Task: estimate the PBEsol ΔSCF on r2SCAN+rVV10 geometries result for a surface Mo atom (bonded to 10 Mo, and to 2 C of the adsorbate; 0.1 Å above the adsorbate-free surface's top heavy atom; one of 2 alike) beside intact adsorbed SiPh(OMe)3 on clean (110) surface of molybdenum (at a coverage of 0.65/nm²) (remark: its lab check passed, but had no case like this).
Answer: Mo 3d5/2 core-level binding energy relative to EF (calibrated against one experimental peak) 227.74 eV and EB(Mo 3d5/2) − EB(substrate Mo 3d5/2) -0.16 eV